First-principles data

Crystal & Space group & Functional & Remark & Result \\
\hline
Mo1 Se1 Te1 & P63mc, No. 186 & GW (G₀W₀@PBE) & - & computed smallest direct gap 1.569 eV \\
Ge1 Mg4 N8 Si2 Sn1 & P1, No. 1 & revTPSS & doubtful & hole mass (harmonic mean over directions) 1.968 m_e \\